First-principles data

* WMoP2Sb2 (space group Cm): r²SCAN average distance from Sb to its 4 nearest neighbors 2.746 angstrom